| Formula | Space group | System | Functional | Result |
|---|---|---|---|---|
| Sr2B5O9(OH)·H2O | P1 | - | DFT-r2SCAN | density 3.23 g/cc; E_hull (compound itself excluded from the hull) -3 meV/atom; E_coh 5.98 eV per atom |
| TiZn16Sn7Si8As32 | P-4 | - | r2SCANh | calculated Eg 1.55 eV |
| LiPd2Si | Fm-3m | - | DFT-r2SCAN | mean atomic volume 12.9 Å3/atom |
| CsCl-type GaRu | - | (210) face | DFT-r2SCAN | γ_surf 2.19 J m-2 |